DFT results

CeSm2YN4 (P2/m) was studied in r2SCAN, where its net moment without the 4f moments of Sm equals 0.47 μB per formula unit, its magnetisation without the 4f moments of Sm equals 0.043 T and its spin polarisation at Fermi level percent without the 4f moments of Sm equals 70. SmGdV2O8 (I-4m2) was studied in r2SCAN, where its net moment without the 4f moments of Sm equals 7 μB per formula unit and its magnetisation without the 4f moments of Sm equals 0.49 T.